Computed values

harmonic transition-state theory on RPBE//rev-vdW-DF2 run on reaction AlCl3* → AlCl2* + Cl* on Al-terminated θ-CuAl2(001) precovered with 2.2 dmap per nm², 1.83 nm² cell, dmap: 1-dimethylamino-2-propoxide (remark: the layer rearranges into a higher form than its reference, and a lower one may exist; may be too fast, as any rise to the separated fragments isn't counted) finished: common logarithm of the reaction probability per surface collision from the gas phase at 300 °C, layer blocking not included = -7.7
harmonic transition-state theory on optB88-vdW//rev-vdW-DF2 run on reaction Al(CH3)2Cl* → Al(CH3)Cl* + CH3* on Al-terminated γ-TiAl(110) precovered with 3.7 CH3CH(CH3)O per nm², periodic surface cell of 1.37 square nanometres (remark: the same calculation in rev-vdW-DF2 missed its lab check on clean surfaces' barriers; the layer rearranges into a higher form than its reference, and a lower one may exist; the search may have missed a lower arrangement of the layer; any barrier to entering the layer is left out; no saddle, as the path falls straight to the products; may be too fast, as any rise to the separated fragments isn't counted) finished: common logarithm of the reaction probability per surface collision from the gas phase at 300 °C, layer blocking not included = -4.3
harmonic transition-state theory on rev-vdW-DF2 run on bond scission in MoOCl4* giving MoCl4* + O* on Si-terminated tetragonal MoSi2(112) after adsorption of an additional 16.9 Si atoms nm⁻², periodic surface cell of 1.24 square nanometres (remark: this method missed its lab check on clean surfaces' barriers; the layer has a lower arrangement that the search missed; the surface itself rearranges; counts from the reactant's rearranged layer; only an estimate, as no saddle converged) finished: log10 of the fraction of gas-phase collisions with the surface that lead to reaction at 300 °C = 0.0
harmonic transition-state theory on r2SCAN+rVV10//rev-vdW-DF2 run on elementary step MoI4* → MoI3* + I* on H-covered Mo(110) with 10.7 preadsorbed H atoms per nm², periodic surface cell of 1.12 square nanometres (remark: the same calculation in rev-vdW-DF2 missed its lab check on clean surfaces' barriers; the barrier may be too high, as the path starts above the reactants' lowest state; any barrier to entering the layer is left out; may be too fast, as any rise to the separated fragments isn't counted) finished: common logarithm of the reaction probability per surface collision from the gas phase at 300 °C, layer blocking not included = 0.0
harmonic transition-state theory on RPBE//rev-vdW-DF2 run on SiH2I2* → SiH2I* + I* step on Si-terminated Mo3Si(110) at a CO precoverage of 3.0 nm⁻², periodic surface cell of 1.35 square nanometres finished: common logarithm of the reaction probability per surface collision from the gas phase at 300 °C, layer blocking not included = -0.3
harmonic transition-state theory on RPBE//rev-vdW-DF2 run on reaction SiH3N(CH3)2* → N(CH3)2* + SiH3* on Ni-terminated δ-Ni2Si(100) (axes b < a < c) precovered with 22.9 Ni per nm², periodic surface cell of 1.05 square nanometres (remark: may be too fast, as any rise to the separated fragments isn't counted) finished: log10 of the fraction of gas-phase collisions with the surface that lead to reaction at 300 °C = -6.9
harmonic transition-state theory on optB88-vdW//rev-vdW-DF2 run on elementary step CH3CH2OH* → CH3CHOH* + H* on Cl-covered Ru(0001) with 5.9 preadsorbed Cl atoms per nm², periodic surface cell of 1.02 square nanometres (remark: the same calculation in rev-vdW-DF2 missed its lab check on clean surfaces' barriers; any barrier to entering the layer is left out) finished: common logarithm of the reaction probability per surface collision from the gas phase at 300 °C, layer blocking not included = -3.1
harmonic transition-state theory on RPBE//rev-vdW-DF2 run on TiSi2(111) surface reaction SiHCl3* → SiHCl2* + Cl* (C54 structure, Si-terminated slab, 5.9 at./nm² of preadsorbed I), periodic surface cell of 1.36 square nanometres (remark: the layer has a lower arrangement that the search missed; the surface itself rearranges; only an estimate, as no saddle converged) finished: common logarithm of the reaction probability per surface collision from the gas phase at 300 °C, layer blocking not included = -31.8
harmonic transition-state theory on rev-vdW-DF2 run on the reaction HCHO* → HCO* + H* on Ir(111) precovered with 2.9 CH2CHCH2 per nm², 1.03 nm² cell (remark: this method missed its lab check on clean surfaces' barriers; any barrier to entering the layer is left out; the saddle is mainly another motion than the bond's breaking) finished: common logarithm of the reaction probability per surface collision from the gas phase at 300 °C, layer blocking not included = 0.0
harmonic transition-state theory on RPBE//rev-vdW-DF2 run on RhCl3* dissociation to RhCl2* + Cl* on CO/Rh(111) with 9.9 CO species/nm², periodic surface cell of 1.01 square nanometres (remark: may be too fast, as any rise to the separated fragments isn't counted) finished: common logarithm of the reaction probability per surface collision from the gas phase at 300 °C, layer blocking not included = -21.6
harmonic transition-state theory on r2SCAN+rVV10//rev-vdW-DF2 run on decomposition of WOF4* to WF4* + O* over silicon-terminated tetragonal WSi2(112) with preadsorbed iodine (5.6 atoms/nm²), periodic surface cell of 1.24 square nanometres (remark: the same calculation in rev-vdW-DF2 missed its lab check on clean surfaces' barriers; the layer has a lower arrangement that the search missed; the surface itself rearranges; the layer rearranges into a higher form than its reference, and a lower one may exist; may include a further rebuilding of the surface; DFT didn't follow the whole path; may be too fast, as any rise to the separated fragments isn't counted) finished: common logarithm of the reaction probability per surface collision from the gas phase at 300 °C, layer blocking not included = -22.2
harmonic transition-state theory on rev-vdW-DF2 run on reaction Co(acac)2* → Co(CH3C(O)CHC(CH2)O)(acac)* + H* on Co/Si-terminated CoSi(100) precovered with 14.1 Si per nm², 1.56 nm² cell, acac: acetylacetonate (remark: this method missed its lab check on clean surfaces' barriers; the surface itself rearranges; may be too fast, as any rise to the separated fragments isn't counted) finished: log10 of the fraction of gas-phase collisions with the surface that lead to reaction at 300 °C = 0.0
harmonic transition-state theory on RPBE//rev-vdW-DF2 run on elementary step AlCl3* → AlCl2* + Cl* on the Cl-precovered (8.6 per nm²) Al-terminated Al3Ta(110) surface, periodic surface cell of 1.4 square nanometres (remark: the layer has a lower arrangement that the search missed; the barrier may be far too high, as the path may not begin at the reactant's lowest pose; the surface itself rearranges; may include a further rebuilding of the surface; no saddle, and the path may rise further; may be too fast, as any rise to the separated fragments isn't counted) finished: common logarithm of the reaction probability per surface collision from the gas phase at 300 °C, layer blocking not included = -33.1
harmonic transition-state theory on r2SCAN+rVV10//rev-vdW-DF2 run on dissociation of RuCl2(CO)3* into RuCl2(CO)2* and CO* on the Al-terminated RuAl(100) slab precovered by C2H5 at 3.7 per nm², periodic surface cell of 1.07 square nanometres (remark: the same calculation in rev-vdW-DF2 missed its lab check on clean surfaces' barriers; may be too fast, as any rise to the separated fragments isn't counted) finished: common logarithm of the reaction probability per surface collision from the gas phase at 300 °C, layer blocking not included = 0.0
harmonic transition-state theory on r2SCAN+rVV10//rev-vdW-DF2 run on the reaction NiCl2* → NiCl* + Cl* on Al/Ni-terminated NiAl(110) precovered with 12.8 Al per nm², 0.94 nm² cell (remark: the same calculation in rev-vdW-DF2 missed its lab check on clean surfaces' barriers) finished: log10 of the fraction of gas-phase collisions with the surface that lead to reaction at 300 °C = 0.0
harmonic transition-state theory on rev-vdW-DF2 run on Nb(CH3)3Cl2* → Nb(CH3)2Cl2* + CH3* on Si-terminated NbSi2(10-12) with 6.5 CH3 nm⁻² preadsorbed, periodic surface cell of 1.53 square nanometres (remark: this method missed its lab check on clean surfaces' barriers; the barrier may be far too high, as the path may not begin at the reactant's lowest pose; the saddle has no imaginary mode on a rigid slab; the surface itself rearranges; the layer rearranges into a higher form than its reference, and a lower one may exist; may include a further rebuilding of the surface; may be too fast, as any rise to the separated fragments isn't counted) finished: common logarithm of the reaction probability per surface collision from the gas phase at 300 °C, layer blocking not included = -18.6